Calculations on 5-atom palladium cluster on the (110) surface of molybdenum (lowest-energy structure found, unreacted with the surface) with r²SCAN+rVV10 (remark: this method missed its lab check) yield an Eb = [n E_adatom/slab − E_cluster/slab − (n − 1) E_slab]/n of 0.15 eV, a ΔE for detaching one adatom to infinite separation on the surface of 0.23 eV, an Eb = (E_slab + n E_atom − E_cluster/slab)/n of 4.95 eV and an energy cost of dividing into two surface-bound clusters with 3 and 2 atoms of 0.30 eV. With HSEsol, we obtain for Zn on Ga's site next to interstitial H in InGaZnO4 (P2/m) (with its cations ordered, in its lowest form at each charge) (remark: not checked against measurements) a P_min (q = 0), lowest principal value of the elastic dipole tensor Pij (P > 0 for expansion) of 5.3 eV, a middle principal value of the elastic dipole tensor Pij at q = 0 (positive = expands the crystal) of 5.8 eV and a maximum eigenvalue of the elastic dipole tensor Pij for q = 0 (positive = expansive) of 9.1 eV. Calculations on a Zr atom (bonded to 4 Cl, and to 2 Si and 2 Ti of the surface) of intact adsorbed ZrCl4 on clean (001) face of TiSi₂ in the C54 structure (surface coverage 0.64 nm⁻²) with r²SCAN ΔSCF on r²SCAN+rVV10 geometries (remark: not checked against measurements; the thin slab distorts; the surface is metastable, as it has a lower form; partly dissociated, with a bond stretched by over 18%; less sure for a transition metal in a compound) yield a Zr 3d5/2 binding energy shift relative to Zr bonded to 4 Cl in gas-phase ZrCl₄, with the work function of the adsorbate-free surface added of -5.86 eV, an initial-state Zr 3d5/2 binding energy shift (vs. Zr bound to 4 Cl in gaseous ZrCl₄, work function of the adsorbate-free surface added) of -2.53 eV and a Zr 3d5/2 binding-energy shift due to final-state effects, relative to zirconium bonded to 4 chlorine atoms in gaseous ZrCl₄, after adding the work function of the surface without adsorbates of -3.33 eV. Calculations on the reaction [C4H7O]* + Ru(chd)(CO)3 → [C4H7O]Ru(chd)(CO)2* + CO (Ru(chd)(CO)3 = tricarbonyl(1,3-cyclohexadiene)ruthenium) at a full inhibitor layer of butanal (bound by butanal → C4H7O* + ½ H2; 3.8 per nm²) on bare Ru(0001) (1.57 nm² cell) with optB88-vdW//r²SCAN+rVV10 (remark: not checked against measurements) yield an energy change of reaction from isolated reactants to adsorbed products of 0.99 eV and a net reaction energy with reactants and products at infinite separation of 1.00 eV. With r2SCAN, we obtain for an O atom (neighbours Ga at 1.85 Å (which has 4 O), Ga at 1.87 Å (4 O), Zn at 2.14 Å (3 O), Zn at 2.31 Å (4 O); 2.53 Å from the defect) at an O vacancy (charge 0; the missing O was bonded to 1 Ga and 3 Zn; nearest metals Zn at 1.4 Å, Ga at 1.6 Å, Zn at 2.0 Å, Zn at 2.0 Å and Ga at 3.1 Å) in a-InGaZnO (In:Ga:Zn = 1:3:2) (remark: such values missed their lab check; a learned potential made the glass) a ¹⁷O NMR quadrupolar coupling parameter C_Q of 3.89 MHz and an asymmetry parameter η of the electric field gradient tensor of 0.65. Calculations on a wurtzite Al₀.₇₅Sc₀.₂₅N(0001) thin-film capacitor with its top and bottom W(110) electrodes shorted together (8 cation layers, cation-ordered alloy with the minority species in zigzag chains, body-centered cubic W strained into lattice match with the film, sharp-interface monodomain model) with r²SCAN+rVV10 (remark: not checked against measurements; the electrode is strained by up to 6.7%) yield an out-of-plane electric field E_film (negative if opposed to the polarization P) of 5.1 MV/cm. Calculations on Ti in an interstitial position (Tiᵢ) in germanium (Ge) with HSE06 (remark: a lower state may be missing; a further charge may be stable; this method missed its lab check) yield a lowest stable defect charge state of 0.00 e. With optB88-vdW//r²SCAN+rVV10, we obtain for the reaction SiMe3(NMe2) → SiMe3* + NMe2* (SiMe3(NMe2) = (dimethylamino)trimethylsilane) on bare Ir(111) (1.02 nm² cell) (remark: r2SCAN+rVV10 missed its lab check on barriers; a structure isn't fully relaxed) a surface reaction barrier starting from the adsorbed state of 1.12 eV and a TS energy relative to separated reactants of -0.04 eV. Calculations on a 4-atom Rh cluster on TiN(111), with a full layer of O in the places of the next N (unreacted with the surface) with r²SCAN+rVV10 (remark: this method missed its lab check; rests on an intact structure that is metastable against reacting with the surface; its magnetic state differs between methods; an idealized termination) yield an energy of the heaped or upright form less the flat-lying form of -0.20 eV. With rev-vdW-DF2, we obtain for Al(N(CH₃)₂)2Cp adsorbed on the Al/Co-terminated CoAl(110) surface (remark: this method missed its lab check on binding energies; the program warned about an electronic state) an adsorption Gibbs free energy ΔG_ads(T, p) at T = 200 °C and p = 10 Pa, harmonic approximation of -1.76 eV, an adsorption Gibbs free energy ΔG_ads(T, p) at T = 300 °C and p = 10 Pa, harmonic approximation of -1.41 eV and an adsorption Gibbs free energy ΔG_ads(T, p) at T = 400 °C and p = 10 Pa, harmonic approximation of -1.06 eV. With r2SCAN, we obtain for Hf-site Rh (RhHf) in baddeleyite-type hafnium oxide (spin-polarized, total moment 1 μB at charge state -4 and 0 μB at charge state -5) (remark: one charge is never the lowest (negative U); such barriers missed their lab check, and real ones can be far lower) an electron capture barrier Eb (classical, CCD, initial charge state q = -4) of 0.14 eV and a non-radiative electron-capture barrier by Marcus theory, starting from charge state -4 of 0.10 eV. With scalar-relativistic r²SCAN, we obtain for a pair of neutral Ga and I atoms in vacuum (lowest-lying state found, measured from the free-atom dissociation limit) (remark: not checked against measurements) a pair potential V(r) at r = 2.2 Å of -2.921 eV. With LC-ωPBE + transition-state theory with a kT/h prefactor, we obtain for a Si•(Si₂Ge) dangling bond near the HfO₂/SiO₂/Si₀.₅Ge₀.₅(001) interface with the Si₀.₅Ge₀.₅ held to the Si in-plane lattice (0.6 Å into the Si0.5Ge0.5 from interface 4, the lower (001) face of Si0.5Ge0.5 against SiO2, total charge 0, reaction: Si• + H2 → Si-H + H) (remark: one path at one site in one model; the released atom ends up bonded, not free; more than one step, with one saddle converged; the products have a lower arrangement; the same calculation in HSE06 missed its lab check) a decadic logarithm of the ZPVE-corrected rate constant of the reverse reaction in s⁻¹ at 125 °C of 6.2 and a decadic logarithm of the ZPVE-corrected rate constant of the reverse reaction in s⁻¹ at 400 °C of 9.2. Calculations on AlN in the NaCl (B1) structure containing 25% chromium on the metal sites (σ = 0, single SQS configuration, Al₃₆Cr₁₂N₄₈) with r2SCAN (remark: the same calculation in r2SCAN+rVV10 missed its lab check; a structure has almost no gap, so the k-mesh may be too coarse; an electronic state is unsure) yield an energy relative to the wurtzite-type (B4) structure of -22.4 meV per formula unit. Calculations on an excess Sc atom in non-crystalline Al₂O₃ (charge state +2, EF at midgap, averaged over the lowest-energy site of each cell) with PBEsol on r²SCAN geometries (remark: not checked against measurements; a learned potential made the glass; an electronic state is unsure; charge or spin leaves the guest in some cells; this method may prefer other sites) yield a solution energy referenced to bulk Sc of -2.67 eV and a solution energy with a gas-phase Sc atom as reference of -7.20 eV. Calculations on Zr(NEtMe)4 adsorbed on fluorinated wurtzite ZnO(10-10), with 11.9 F per nm² (molecularly adsorbed at 0.50 per nm²) with r²SCAN+rVV10 (remark: the surface is metastable, as it has a lower form; a bond of the surface opens) yield a net Bader charge of the adsorbate of 0.45 e and a ΔE_vac on adsorption of -1.59 eV.